With PBEsol+DMFT, we obtain for trigonal IrNi₃Se₈ (space group #164) a largest lasting moment of a d shell in the paramagnet of 0.074 μB, a largest instantaneous moment of a d shell of 1.082 μB and a mass enhancement of the quasiparticles of 1.109. Calculations on the (100) surface of CsVS2 (space group C2/c) (10.2 Å film) with PBEsol+DMFT yield a largest lasting moment of a d shell in the paramagnet of 0.930 μB, a largest instantaneous moment of a d shell of 1.905 μB and a mass enhancement of the quasiparticles of 2.223. With PBEsol+DMFT, we obtain for cubic InPdPtY(110) (space group #216) (d_slab = 4.7 Å) a largest lasting moment of a d shell in the paramagnet of 0.000 μB, a largest instantaneous moment of a d shell of 0.686 μB and a mass enhancement of the quasiparticles of 1.004. Calculations on tetragonal AsDyORu (space group #129) with PBEsol+DMFT yield a largest lasting moment of a d shell in the paramagnet of 0.037 μB, a largest instantaneous moment of a d shell of 1.476 μB and a mass enhancement of the quasiparticles of 1.153. With PBEsol+DMFT, we obtain for MoGaO4 (space group I41md) a largest lasting moment of a d shell in the paramagnet of 0.880 μB and a largest instantaneous moment of a d shell of 1.657 μB. With PBEsol+DMFT, we obtain for AlB2-type B₂Cr (space group #191) a largest lasting moment of a d shell in the paramagnet of 1.043 μB and a largest instantaneous moment of a d shell of 2.144 μB. Calculations on Fe15Pd (space group Pm-3m) with PBEsol+DMFT yield a largest lasting moment of a d shell in the paramagnet of 2.087 μB and a largest instantaneous moment of a d shell of 2.512 μB. Calculations on hexagonal FePb (space group #191) with PBEsol+DMFT yield a largest lasting moment of a d shell in the paramagnet of 1.806 μB, a largest instantaneous moment of a d shell of 2.317 μB and a mass enhancement of the quasiparticles of 4.680. Calculations on orthorhombic Ge₂HoNi (space group #63) with PBEsol+DMFT yield a largest lasting moment of a d shell in the paramagnet of 0.028 μB, a largest instantaneous moment of a d shell of 0.974 μB and a mass enhancement of the quasiparticles of 1.085. With PBEsol+DMFT, we obtain for tetragonal FeScSi(100) (space group #139) (d_slab = 5.8 Å) a largest lasting moment of a d shell in the paramagnet of 0.976 μB, a largest instantaneous moment of a d shell of 1.907 μB and a mass enhancement of the quasiparticles of 1.693. With PBEsol+DMFT, we obtain for tetragonal Al₅Ni₃Pt₂(110) (space group #123) (d_slab = 4.2 Å) a largest lasting moment of a d shell in the paramagnet of 0.098 μB, a largest instantaneous moment of a d shell of 0.959 μB and a mass enhancement of the quasiparticles of 1.188. With PBEsol+DMFT, we obtain for orthorhombic FeOsP₂ (space group #26) a largest lasting moment of a d shell in the paramagnet of 0.148 μB, a largest instantaneous moment of a d shell of 1.594 μB and a mass enhancement of the quasiparticles of 1.249. Calculations on trigonal MoSe₃TeV (space group #156) with PBEsol+DMFT yield a largest lasting moment of a d shell in the paramagnet of 0.658 μB and a largest instantaneous moment of a d shell of 1.903 μB. Calculations on orthorhombic Al₂Fe₃(100) (space group #43) (d_slab = 6.4 Å) with PBEsol+DMFT (remark: doubtful: the cells may differ in a second way, such as a distortion that only some of them made, so their differences needn't come from the stated change) yield a largest lasting moment of a d shell in the paramagnet of 1.682 μB, a largest instantaneous moment of a d shell of 2.277 μB and a mass enhancement of the quasiparticles of 3.221. With PBEsol+DMFT, we obtain for sulfur substituting for selenium (S(Se)) (site 2 of 4) in orthorhombic Mo₃Se₈V (space group #25) (dopant: S, 12.5%) a largest lasting moment of a d shell in the paramagnet of 0.338 μB and a largest instantaneous moment of a d shell of 1.829 μB. With PBEsol+DMFT, we obtain for orthorhombic Hf₂Ni₄Si₄Zr (space group #71) a largest lasting moment of a d shell in the paramagnet of 0.047 μB, a largest instantaneous moment of a d shell of 1.002 μB and a mass enhancement of the quasiparticles of 1.153. With PBEsol+DMFT, we obtain for hexagonal MoSi₂ a largest lasting moment of a d shell in the paramagnet of 0.035 μB and a largest instantaneous moment of a d shell of 1.676 μB. With PBEsol+DMFT, we obtain for a (100)-oriented slab of BaCoMnP₂ (approx. thickness 8 Å, Cu instead of the outermost Mn) a largest lasting moment of a d shell in the paramagnet of 0.843 μB, a largest instantaneous moment of a d shell of 2.121 μB and a mass enhancement of the quasiparticles of 1.470. Calculations on tetragonal BaFe₂Se₄(101) (space group #87) (d_slab = 4.3 Å) with PBEsol+DMFT (remark: not the ground state) yield a largest lasting moment of a d shell in the paramagnet of 1.925 μB and a largest instantaneous moment of a d shell of 2.392 μB. With PBEsol+DMFT, we obtain for chromium substituting for niobium (CrNb) in cubic CNb (substituted fraction x = 1/16) a largest lasting moment of a d shell in the paramagnet of 1.464 μB and a largest instantaneous moment of a d shell of 2.368 μB. Calculations on iron substituting for platinum (FePt) (site 2 of 2) in tetragonal Co₄PdPt₃ (space group #123) (dopant: Fe, 16.7%) with PBEsol+DMFT yield a largest lasting moment of a d shell in the paramagnet of 2.641 μB and a largest instantaneous moment of a d shell of 2.855 μB. Calculations on aluminum substituting for iron (AlFe) (next to 5 Co and 3 Fe) in rhombohedral Co₃Fe₅ (space group #166) (substituted fraction x = 1/20) with PBEsol+DMFT yield a largest lasting moment of a d shell in the paramagnet of 2.380 μB and a largest instantaneous moment of a d shell of 2.664 μB. Calculations on the (100) surface of RuSn2 (space group I4/mcm) (6.4 Å film) with PBEsol+DMFT yield a largest lasting moment of a d shell in the paramagnet of 0.080 μB and a largest instantaneous moment of a d shell of 1.437 μB. With PBEsol+DMFT, we obtain for orthorhombic CN₃Ti₄ (space group #65) a largest lasting moment of a d shell in the paramagnet of 0.069 μB and a largest instantaneous moment of a d shell of 1.447 μB. With PBEsol+DMFT, we obtain for indium substituting for gallium (InGa) (site 2 of 2) in triclinic Ga₂MnS₂Se₂ (space group #1) (substituted fraction x = 1/10) a largest lasting moment of a d shell in the paramagnet of 4.786 μB and a largest instantaneous moment of a d shell of 4.809 μB. Calculations on tetragonal LiNi₄Sc₈Zn₃ (space group #139) with PBEsol+DMFT yield a largest lasting moment of a d shell in the paramagnet of 0.051 μB, a largest instantaneous moment of a d shell of 1.021 μB and a mass enhancement of the quasiparticles of 1.069. Calculations on tetragonal FeIr₂Pt (space group #119) with PBEsol+DMFT yield a largest lasting moment of a d shell in the paramagnet of 1.972 μB, a largest instantaneous moment of a d shell of 2.482 μB and a mass enhancement of the quasiparticles of 2.918. With PBEsol+DMFT, we obtain for MnCr2GeTe6 (space group R3) a largest lasting moment of a d shell in the paramagnet of 3.329 μB and a largest instantaneous moment of a d shell of 3.561 μB. Calculations on bismuth substituting for tellurium (Bi(Te)) in monoclinic Pt₂Se₄Te₂V (space group #12) (substituted fraction x = 1/6) with PBEsol+DMFT yield a largest lasting moment of a d shell in the paramagnet of 2.148 μB and a largest instantaneous moment of a d shell of 2.568 μB. Calculations on N substituting for C in Ni3InC (space group R-3m) (1 in 7) with PBEsol+DMFT yield a largest lasting moment of a d shell in the paramagnet of 0.057 μB and a largest instantaneous moment of a d shell of 1.024 μB. With PBEsol+DMFT, we obtain for trigonal BaFeNa₂O₈V₂ (space group #164) a largest lasting moment of a d shell in the paramagnet of 3.757 μB and a largest instantaneous moment of a d shell of 3.800 μB. With PBEsol+DMFT, we obtain for orthorhombic Al₂FeMn (space group #63) a largest lasting moment of a d shell in the paramagnet of 2.153 μB and a largest instantaneous moment of a d shell of 2.625 μB.